DFT results

| crystal | theory | remark | result |
|---|---|---|---|
| Si0.71875Ge0.28125/Ge on Si0.5Ge0.5(001) | HSE06 + SOC | - | CBO (Ge relative to Si0.71875Ge0.28125) 0.450 eV; VBO (Si0.71875Ge0.28125 relative to Ge) -0.652 eV; theoretical energy gap of Si0.71875Ge0.28125 0.883 eV; theoretical energy gap of Ge 0.681 eV |
| junction between Al0.9375Ga0.0625As0.4375Sb0.5625 and InxAl1−xAs (x = 0.5625) grown on InP(001) | HSE06 + SOC | - | CBO (In0.5625Al0.4375As relative to Al0.9375Ga0.0625As0.4375Sb0.5625) -0.505 eV; VBO (Al0.9375Ga0.0625As0.4375Sb0.5625 relative to In0.5625Al0.4375As) 0.315 eV; theoretical energy gap of Al0.9375Ga0.0625As0.4375Sb0.5625 1.483 eV; theoretical energy gap of In0.5625Al0.4375As 1.293 eV |
| 4H-SiC/a-Ta0.7Sc0.3O2.2 interface | dielectric-dependent PBE0 | a learned potential made the glass | theoretical Eg of the dielectric 5.830 eV |
| bcc Mo(100)/tetragonal Ba3SiO5(001) junction | r2SCAN+rVV10 | - | minimum interfacial distance 2.06 Å; interface dipole 3.44 eV |
| PbFCl-type NdOCl(001) covered by tetragonal V8N(100) | r2SCAN+rVV10 with HSE06 band edges | this method failed a lab check: a barrier's change between two metals on one substrate; 4f levels left out | Schottky barrier height for electrons 1.61 eV; Schottky barrier height for holes 4.33 eV |
| crystalline Zr3HfN4 on amorphous Al2O3 with 7 O/nm² between them | r2SCAN with HSE06 band edges | a learned potential made the glass; doubtful | Schottky barrier height for holes 3.58 eV |
| P-4m2 InGaSb2(100) [zincblende (110)] on P21/c Pb2O3(100) | r2SCAN+rVV10 | - | W_sep 0.65 J m-2; minimum interfacial distance 1.77 Å; interface dipole -0.09 eV |
| rhombohedral Ni3Se2(01-12)/ferroelectric orthorhombic HfO2(110) junction | r2SCAN+rVV10 | this method failed a lab check: work of separation | W_sep 0.49 J m-2 |
| Si(100) covered by CoSi, with Al segregation | DFT-r2SCAN | - | interface energy 1.48 J m-2 |
| Rh2Sn on Ge(110) | r2SCAN with HSE06 band edges | this method failed its lab check | Schottky barrier height for electrons 0.63 eV; Schottky barrier height for holes 0.02 eV |
| SiGe(100) covered by PtCoO2 | DFT-r2SCAN | - | interface energy -3.61 J m-2 |
| largely disordered Tl3Mo electrode on a-HfO2, with 2 interfacial O atoms per nm² | DFT-r2SCAN | a learned potential made the glass | separated-electrode WF 3.986 eV; unrelaxed work of separation 1.417 J m-2 |